Calculations on Ta2Nb3Ru2 in C2/m, no. 12 with r2SCAN yield a ΔE_f of -0.28 eV per atom.
Calculations on Ba2CaMg3F12 in R-3m with r2SCAN yield a CBM effective mass of 0.53 m_e.
Calculations on Y2RuGa in P4/mmm with r2SCAN yield a CIELAB lightness L* of 77, a CIELAB a* of 0.00, a CIELAB b* of 4 and a chroma (C*_ab) of 4.
With r²SCAN+SOC, we obtain for CoRu4Al5 in P4/mmm, no. 123 a magnetocrystalline anisotropy constant of 0.052 MJ/m³ and a magneto-crystalline anisotropy energy E_MCA of 0.042 meV per magnetic atom.
Calculations on MgAuGa in P-62m, no. 189 with r2SCAN yield an electron occupation of the 5d subshell per gold atom of 9.6, an occupied Au 5d band center relative to the Fermi level of -5.47 eV, an electron occupation of the 4s subshell per gallium atom of 1.5, an occupied Ga 4s band center relative to the Fermi level of -6.42 eV, an electron occupation of the 4p subshell per gallium atom of 2.8 and an occupied Ga 4p band center relative to the Fermi level of -3.47 eV.
With r2SCAN, we obtain for BiTa3O9 in P21/m a shear elastic modulus of 82.9 GPa, a Young modulus of 202 GPa, a Poisson's ratio ν of 0.22, a density of 8.87 g/cm^3, a hydrostatic bulk modulus of 118 GPa and a universal elastic anisotropy index of 0.69.
Calculations on KLa2GaO5 in I4/mcm, no. 140 with r2SCAN yield a valence-band hole effective mass within the ab plane of 2.0 m_e and an effective mass of holes in the c direction of 2.0 m_e.
With r2SCAN, we obtain for ordered Ba0.5Sr0.5Ga2 in P6/mmm, no. 191 a ħω_p (intraband, unscreened) of 3.40 eV, a lowest bare plasma energy over all polarisations of 1.75 eV, an energy of the lowest plasmon mode of 2.19 eV, a photon-energy span of the clear window above the plasmon of 0.00 eV, a plasmonic quality factor −ε_1/ε_2 at 633 nm of 0.33 and an opaque-surface solar absorptance α_sol of 53 %.